Calculated properties

| Compound | Symmetry | System | Functional | Remark | Result |
|---|---|---|---|---|---|
| rhombohedral RbBrF<sub>2</sub> (11-20) surface | R-3m | thickness t = 9.1 Å | PBEsol | - | ionization potential (IP) 6.1 eV |
| LaCu2Al3 | P6/mmm | Co substituting for Cu, 1 in 18 | LDA | - | mean density of states in a window of roughly ±0.4 eV centred on E<sub>F</sub> 0.370 states/eV per atom |
| B11 TiAu | - | Fe<sub>Ti</sub> defect, 1 of 16 replaced | PBEsol | - | ΔE<sub>sub</sub> 1.6 eV |
| monoclinic K<sub>2</sub>CO<sub>3</sub> | P2<sub>1</sub>/c | V<sub>K</sub><sup>×</sup> defect (12-fold site), 24-atom supercell | PBEsol | - | net spin magnetic moment per cell 1 μ_B; largest single-site spin moment (m<sub>max</sub>) 0.083 μ_B |
| cubic Hf<sub>6</sub>InSb | Pm-3 | Pb<sub>Sb</sub> defect, 1 of 4 replaced | HSE06 | doubtful: it includes the strain energy of another functional's geometry | ΔE<sub>sub</sub> 1.0 eV |
| monoclinic MnS<sub>6</sub>F<sub>2</sub> | C2/m | ultrathin sheet, 1-layer | r2SCAN+rVV10 | not the ground state | cleavage energy E<sub>cl</sub> 0.4 J m-2 |
| Zr2ZnGa3 | R-3m | neutral Zn-on-Ga antisite, 24-atom cell | PBEsol | - | mean density of states in a window of roughly ±0.4 eV centred on E<sub>F</sub> 0.514 states/eV per atom |
| monoclinic TaPtSe<sub>3</sub>Te | Cm | - | optB88-vdW | - | mean density of states in a window of roughly ±0.4 eV centred on E<sub>F</sub> 0.479 states/eV per atom |